DFT results

crystal, case, method, remark, change in the ferromagnetic slab's spin moment on coating [μB per molecule]
clean Ni(111), "ordered monolayer of the carboxylic acid C11H5F17O2 (R-COOH → RCOO* + ½ H2, R = 1H,1H,2H,2H-perfluorodecyl), 2.75 molecules/nm², 1 per cell", r²SCAN+rVV10 on rev-vdW-DF2 geometries, not checked against measurements; uncertain by about 0.2 μB, 0.4